[r2SCAN] melt-quenched amorphous InGaZnO4 (quench rate 3 K/ps), O atom (bonded to 2 In and 1 Ga at 1.84 to 2.13 Å), quenched, defect-free, sample ID 7 (remark: such values missed their lab check; a learned potential made the glass): nuclear quadrupole coupling constant C_Q of ¹⁷O = 5.13 MHz, quadrupole asymmetry parameter η = 0.81
[r2SCAN] a-InGaZnO (In:Ga:Zn = 3:1:1), O atom (bonded to 3 In; 2.52 Å from the defect) at an O vacancy holding one H (charge -1; as H on metal; the missing O was bonded to 3 In and 1 Ga; nearest metals Ga at 1.4 Å, In at 2.0 Å, In at 2.5 Å, In at 3.6 Å and Ga at 3.9 Å) (remark: such values missed their lab check; a learned potential made the glass; metals trap two of the electrons, and in HSE06 such forms are almost never as stable as charge +1): nuclear quadrupole coupling constant C_Q of ¹⁷O = 4.59 MHz, quadrupole asymmetry parameter η = 0.66
[r²SCAN with semicore states] a-InGaZnO (In:Ga:Zn = 3:1:2), O atom (bonded to 2 In and 1 Zn at 2.05 to 2.20 Å), quenched, defect-free, sample ID 2 (remark: such values missed their lab check; a learned potential made the glass): nuclear quadrupole coupling constant C_Q of ¹⁷O = 3.23 MHz
[HSE06 on r²SCAN geometries] a-InGaZnO (In:Ga:Zn = 1:3:2), O atom (bonded to 1 In, 1 Ga and 1 Zn; 3.84 Å from the defect) at an O vacancy (charge +2; the missing O was bonded to 1 In, 1 Ga and 1 Zn; nearest metals Zn at 1.7 Å, Ga at 2.0 Å, In at 2.3 Å, Ga at 2.6 Å and Ga at 2.8 Å) (remark: such values missed their lab check; a learned potential made the glass): nuclear quadrupole coupling constant C_Q of ¹⁷O = 6.21 MHz
[HSE06 on r²SCAN geometries] a-InGaZnO (In:Ga:Zn = 2:1:1), O atom (bonded to 2 In, 1 Ga and 1 Zn at 1.82 to 2.44 Å), quenched, defect-free, sample ID 2 (remark: such values missed their lab check; a learned potential made the glass): nuclear quadrupole coupling constant C_Q of ¹⁷O = 5.02 MHz
[r2SCAN] a-InGaZnO (In:Ga:Zn = 1:3:6), O atom (bonded to 1 Ga and 3 Zn; 2.52 Å from the defect) at an O vacancy holding one H (charge -1; as H on metal; the missing O was bonded to 1 Ga and 3 Zn; nearest metals Zn at 1.4 Å, Zn at 1.4 Å, Zn at 1.6 Å, Zn at 3.4 Å and Zn at 3.4 Å) (remark: such values missed their lab check; a learned potential made the glass; metals trap two of the electrons, and in HSE06 such forms are almost never as stable as charge +1; the sign means little, as η is near 1): nuclear quadrupole coupling constant C_Q of ¹⁷O = 3.31 MHz, quadrupole asymmetry parameter η = 0.97
[LAK on r²SCAN geometries] amorphous Ga-Zn oxide (Ga:Zn = 2:1), O atom (bonded to 2 Ga and 1 Zn; 3.99 Å from the defect) at interstitial H (charge -1; as a hydroxyl; nearest metals Ga at 2.4 Å, Ga at 2.4 Å, Ga at 2.5 Å, Ga at 2.5 Å and Ga at 2.6 Å) (remark: such values missed their lab check; a learned potential made the glass; metals trap two of the electrons, and in HSE06 such forms are almost never as stable as charge +1): nuclear quadrupole coupling constant C_Q of ¹⁷O = 4.69 MHz
[HSE06 on r²SCAN geometries] a-InGaZnO (In:Ga:Zn = 5:1:3), O atom (neighbours Ga at 1.82 Å (which has 4 O), In at 2.18 Å (6 O), In at 2.21 Å (6 O); 2.76 Å from the defect) at an O vacancy (charge 0; the missing O was bonded to 2 In and 1 Zn; nearest metals In at 1.4 Å, In at 2.1 Å, Zn at 2.2 Å, In at 3.2 Å and Zn at 3.3 Å) (remark: such values missed their lab check; a learned potential made the glass): nuclear quadrupole coupling constant C_Q of ¹⁷O = 3.69 MHz, quadrupole asymmetry parameter η = 0.49
[r2SCAN] a-InGaZnO (In:Ga:Zn = 1:1:4), O atom (bonded to 1 In and 3 Zn; 2.54 Å from the defect) at an O vacancy (charge +2; the missing O was bonded to 1 In and 3 Zn; nearest metals Zn at 2.0 Å, Zn at 2.3 Å, In at 2.4 Å, Zn at 2.6 Å and Zn at 3.3 Å) (remark: such values missed their lab check; a learned potential made the glass): nuclear quadrupole coupling constant C_Q of ¹⁷O = 2.43 MHz, quadrupole asymmetry parameter η = 0.19
[r2SCAN] amorphous In-Ga-Zn oxide (In:Ga:Zn = 1:4:1), O atom (bonded to 1 In and 2 Ga; 2.63 Å from the defect) at an O vacancy holding two H (charge +2; as one H on metal and a hydroxyl; the missing O was bonded to 1 In and 2 Ga; nearest metals Ga at 1.6 Å, Ga at 2.0 Å, In at 2.6 Å, Ga at 3.2 Å and Ga at 3.3 Å) (remark: such values missed their lab check; a learned potential made the glass): nuclear quadrupole coupling constant C_Q of ¹⁷O = 5.44 MHz, quadrupole asymmetry parameter η = 0.61
[r2SCAN] a-InGaZnO (In:Ga:Zn = 4:2:3), O atom (bonded to 3 In and 1 Zn; 3.49 Å from the defect) at an O vacancy (charge +2; the missing O was bonded to 1 In, 2 Ga and 1 Zn; nearest metals In at 2.2 Å, Ga at 2.2 Å, Ga at 2.4 Å, Zn at 3.1 Å and Ga at 3.2 Å) (remark: such values missed their lab check; a learned potential made the glass; the structure isn't a minimum in HSE06): nuclear quadrupole coupling constant C_Q of ¹⁷O = 2.76 MHz, quadrupole asymmetry parameter η = 0.80
[r2SCAN] a-InGaZnO (In:Ga:Zn = 1:1:2), O atom (bonded to 1 In and 3 Zn; to 4 Zn without the defect; 2.20 Å from the defect) at an O vacancy (charge +2; the missing O was bonded to 2 In and 2 Zn; nearest metals Zn at 2.1 Å, In at 2.1 Å, In at 2.5 Å, Zn at 2.7 Å and Zn at 3.3 Å) (remark: such values missed their lab check; a learned potential made the glass): nuclear quadrupole coupling constant C_Q of ¹⁷O = 4.06 MHz, quadrupole asymmetry parameter η = 0.84
[HSE06 on r²SCAN geometries] amorphous Ga-Zn-O with Ga:Zn = 5:1, O atom (neighbours Ga at 1.84 Å (which has 4 O), Ga at 1.91 Å (3 O), Ga at 1.96 Å (5 O); 3.35 Å from the defect) at an O vacancy holding one H (charge -1; as H on metal; the missing O was bonded to 3 Ga; nearest metals Ga at 1.6 Å, Ga at 1.8 Å, Ga at 2.1 Å, Ga at 3.4 Å and Ga at 3.4 Å) (remark: such values missed their lab check; a learned potential made the glass; metals trap two of the electrons, and in HSE06 such forms are almost never as stable as charge +1): nuclear quadrupole coupling constant C_Q of ¹⁷O = 5.28 MHz, quadrupole asymmetry parameter η = 0.35